Calculated properties

1. Ag-decorated Σ11 (113)[1-10] STGB of FCC Rh, dopant on Rh site, 2.78 dopant atoms/nm²: LAK + Landauer transport (remark: the same calculation in r2SCAN missed its lab check on pure metals' clean boundaries; may not be converged) additional specific resistance due to the solute 0.126 fΩ m², resistance-area product 0.312 fΩ m², electron reflection coefficient R (mean) 42.6 %, conductance per area from the Landauer formula 1.367 ×10¹⁵ S/m²
2. N at the Σ9 (114)[1-10] symmetric tilt grain boundary in fcc Ir, interstitial, 3.19 solute atoms per nm²: r2SCAN + Landauer transport (remark: this method missed its lab check on pure metals' clean boundaries; a lower structure may exist; may not be converged) additional specific resistance due to the solute 0.063 fΩ m², resistance-area product 0.613 fΩ m², electron reflection coefficient R (mean) 55.7 %, conductance per area from the Landauer formula 0.9089 ×10¹⁵ S/m²
3. Ru_Sc at the Σ11 (113)[1-10] STGB in L1₂ Al<sub>3</sub>Sc, solute concentration per unit boundary area: 1.81 nm⁻²: PBEsol + Landauer transport (remark: the same calculation in r2SCAN missed its lab check on pure metals' clean boundaries; may not be converged) additional specific resistance due to the solute 0.26 fΩ m², resistance-area product 1.98 fΩ m², electron reflection coefficient R (mean) 53.2 %, conductance per area from the Landauer formula 0.2692 ×10¹⁵ S/m²
4. P at the Σ17 (410)[001] symmetric tilt CSL boundary in fcc Cu, dopant on Cu site, 3.79 dopant atoms/nm²: LAK + Landauer transport (remark: the same calculation in r2SCAN missed its lab check on pure metals' clean boundaries; may not be converged) additional specific resistance due to the solute 0.331 fΩ m², resistance-area product 0.464 fΩ m², electron reflection coefficient R (mean) 34.4 %, conductance per area from the Landauer formula 0.7422 ×10¹⁵ S/m²
5. CsCl-type RuAl Σ3 (111)[1-10] symmetric tilt boundary with Zn replacing Al, solute concentration per unit boundary area: 3.24 nm⁻²: PBEsol + Landauer transport (remark: the same calculation in r2SCAN missed its lab check on pure metals' clean boundaries; may not be converged) additional specific resistance due to the solute -0.1 fΩ m², resistance-area product 1.40 fΩ m², electron reflection coefficient R (mean) 66.0 %, conductance per area from the Landauer formula 0.4711 ×10¹⁵ S/m²
6. CsCl-type NiAl Σ3 (111)[1-10] symmetric tilt boundary with Mg replacing Ni, solute concentration per unit boundary area: 3.52 nm⁻²: LAK + Landauer transport (remark: the same calculation in r2SCAN missed its lab check on pure metals' clean boundaries; the solute changed the boundary's structure; may not be converged) additional specific resistance due to the solute 0.209 fΩ m², resistance-area product 0.927 fΩ m², electron reflection coefficient R (mean) 50.0 %, conductance per area from the Landauer formula 0.5395 ×10¹⁵ S/m²
7. C at the Σ3 (112)[1-10] coherent twin boundary in bcc W, interstitial solute, N/A = 8.13 nm⁻²: PBEsol + Landauer transport (remark: the same calculation in r2SCAN missed its lab check on pure metals' clean boundaries; may not be converged) additional specific resistance due to the solute 0.552 fΩ m², resistance-area product 1.52 fΩ m², electron reflection coefficient R (mean) 58.3 %, conductance per area from the Landauer formula 0.3843 ×10¹⁵ S/m²
8. S at the (20-21)[1-210] symmetric tilt boundary in hexagonal close-packed Ru, dopant on Ru site, 1.39 dopant atoms/nm²: r2SCAN + Landauer transport (remark: this method missed its lab check on pure metals' clean boundaries; may not be converged) additional specific resistance due to the solute 0.061 fΩ m², resistance-area product 0.527 fΩ m², electron reflection coefficient R (mean) 44.2 %, conductance per area from the Landauer formula 0.8385 ×10¹⁵ S/m²
9. Mg-decorated Σ11 (113)[1-10] STGB of FCC Al, dopant on Al site, 2.52 dopant atoms/nm²: r2SCAN + Landauer transport (remark: this method missed its lab check on pure metals' clean boundaries; may not be converged) additional specific resistance due to the solute 0.040 fΩ m², resistance-area product 0.387 fΩ m², electron reflection coefficient R (mean) 35.7 %, conductance per area from the Landauer formula 0.9242 ×10¹⁵ S/m²
10. P on the Ni site at the (111) twin boundary in MnP-type NiSi, solute concentration per unit boundary area: 0.88 nm⁻²: PBEsol + Landauer transport (remark: the same calculation in r2SCAN missed its lab check on pure metals' clean boundaries; may not be converged) additional specific resistance due to the solute -0.11 fΩ m², resistance-area product 1.36 fΩ m², electron reflection coefficient R (mean) 45.8 %, conductance per area from the Landauer formula 0.3370 ×10¹⁵ S/m²